Calculated properties

| formula | symmetry | system | functional | remark | formation energy [eV] |
|---|---|---|---|---|---|
| SiO₂ | P1 | neutral O vacancy (site 6 of 8), 24-site supercell, μ_Si at the Si-rich limit | DFT-PBEsol | - | 1.03 |
| In5AlN6 | P3m1 | neutral Al-on-In antisite (site 5 of 5), 36-atom cell, from the pure elements | SevenNet-l3i5 (machine-learned potential) | - | -2.75 |
| In₄Sb₃As | P4̄3m | neutral As antisite on the In site, 32-atom host supercell, chemical potentials taken from the elemental phases | vdW-DF-cx | doubtful: it includes the strain energy of another functional's geometry | 1.30 |
| TiBa₂O₄ | I4/mmm | neutral Ti vacancy, 35-atom host supercell, chemical potentials taken from the elemental phases | DFT-PBEsol | - | 14.16 |
| Ga₂InAs₃ | P3m1 | neutral Ga antisite on the As site (next to 3 Ga and 1 In), 24-atom host supercell, chemical potentials taken from the elemental phases | LAK | doubtful: it includes the strain energy of another functional's geometry | 1.97 |
| AlGaNAs | P3m1 | neutral Ga vacancy (4-fold site), 32-atom host supercell, chemical potentials taken from the elemental phases | DFT (LDA) | doubtful: it includes the strain energy of another functional's geometry | 0.97 |
| GaInO₃ | R3c | neutral interstitial H atom, 40-atom host supercell, chemical potentials taken from the elemental phases | SevenNet-l3i5 (machine-learned potential) | - | 0.62 |
| ZrHfO₄ | Pc | neutral interstitial Li atom, 24-atom host supercell, chemical potentials taken from the elemental phases | MACE-MPA-0+D3(BJ) (machine-learned potential) | - | -0.09 |
| CsCl-type TlCa | - | neutral Tl vacancy, 32-site supercell, μ_Tl at the Tl-rich limit | DFT-r2SCAN | doubtful | 1.04 |
| HfZrN2O | Cm | neutral N vacancy (site 4 of 6), 30-atom cell, from the pure elements | DFT-r2SCAN | - | 4.08 |
| GeSi₃O₈ | Cmmm | neutral interstitial Li atom, 24-atom host supercell, chemical potentials taken from the elemental phases | rSCAN | doubtful: it includes the strain energy of another functional's geometry | 3.00 |
| ZrHfC₂ | R3̄m | neutral Zr vacancy, 28-atom host supercell, chemical potentials taken from the elemental phases | MACE-MPA-0 (machine-learned potential) | - | 7.79 |
| Sr₂Na₂CS | P6̄ | neutral native C interstitial, 36-atom host supercell, chemical potentials taken from the elemental phases | DFT-PBEsol | doubtful | -0.65 |
| Al₅GaP₆ | Cm | neutral P vacancy (site 5 of 6), 36-atom host supercell, chemical potentials taken from the elemental phases | DFT-PBEsol | doubtful: it includes the strain energy of another functional's geometry | 4.02 |
| InAl₃PAs₃ | Amm2 | neutral As vacancy (next to 3 Al and 1 In), 32-atom host supercell, chemical potentials taken from the elemental phases | DFT-PBEsol | - | 3.31 |
| Zr₂PbBaO₆ | Amm2 | neutral native Ba interstitial, 30-atom host supercell, chemical potentials taken from the elemental phases | DFT (LDA) | doubtful: it includes the strain energy of another functional's geometry | 0.62 |
| Ge3Si3N8 | P-6 | neutral Li interstitial, 28-atom cell, from the pure elements | DFT-PBE | doubtful: it includes the strain energy of another functional's geometry | 1.28 |
| NaBr | R-3m | neutral Na interstitial, under +1.5% of biaxial strain in the (111) plane, 32-atom cell, Br-rich | DFT-r2SCAN | doubtful: it includes the strain energy of another functional's geometry | 5.88 |
| Bi₂Te₃ | R3̄m | neutral Te vacancy (3-fold site), 35-site supercell, μ_Te at the Te-rich limit | SevenNet-0+D3(BJ) (machine-learned potential) | - | 1.30 |
| MoTaS₂Se₂ | P3m1 | neutral Ta antisite on the Mo site, 24-atom host supercell, chemical potentials taken from the elemental phases | DFT (LDA) | doubtful: it includes the strain energy of another functional's geometry | -0.57 |
| orthorhombic AlYO₃ | - | neutral O vacancy (4-fold site), 40-atom host supercell, chemical potentials taken from the elemental phases | AM05 | doubtful: it includes the strain energy of another functional's geometry | 6.64 |
| InScN₂ | Pmm2 | neutral Sc vacancy (site 1 of 3), 24-atom host supercell, chemical potentials taken from the elemental phases | DFT-PBEsol | - | 9.14 |
| NbTaLi₂O₆ | R3 | neutral Nb antisite on the Ta site, 40-atom host supercell, chemical potentials taken from the elemental phases | DFT-PBEsol | doubtful: it includes the strain energy of another functional's geometry | 0.77 |
| GaInSe₂ | P6̄m2 | neutral Se vacancy (next to 3 In), 32-atom host supercell, chemical potentials taken from the elemental phases | DFT (LDA) | doubtful: it includes the strain energy of another functional's geometry | 2.20 |
| InAl₃N₄ | P4̄3m | neutral N vacancy, 32-atom host supercell, chemical potentials taken from the elemental phases | PET-OMat-S+D3(BJ) (machine-learned potential) | - | 3.24 |
| SrAl2Si2 | P-3m1 | neutral Al-on-Si antisite, 30-atom cell, from the pure elements | PET-MAD-S 1.6 (machine-learned potential) | - | 1.24 |
| ZnO | F4̄3m | neutral interstitial H atom, 32-site supercell, μ_O at the O-rich limit | PBE+D3 | doubtful: it includes the strain energy of another functional's geometry | 0.85 |
| L12 Ir₃Ta | Pm3̄m | neutral interstitial C atom, 32-site supercell, μ_Ir at the Ir-rich limit | PET-OMat-S (machine-learned potential) | - | 2.01 |
| MnFe2Ge | R-3m | neutral Mn vacancy, 32-atom cell, from the pure elements | DFT-PBE | - | 1.46 |
| Re₂Na₂AsP | P4mm | neutral Na vacancy (next to 1 As, 4 Na, 4 P and 4 Re), in-plane strain: +3% biaxial, plane: (001), cell size: 24 atoms, μi = μi(pure element) | DFT-PBE | - | 0.94 |
| MoW₂ | P3̄m1 | neutral W antisite on the Mo site, 27-site supercell, μ_Mo at the Mo-rich limit | PET-OMAD-S (machine-learned potential) | - | 0.00 |
| Mo2S3Se | P-3m1 | neutral S vacancy (site 3 of 3), 36-atom cell, from the pure elements | rev-vdW-DF2 | doubtful: it includes the strain energy of another functional's geometry | 3.36 |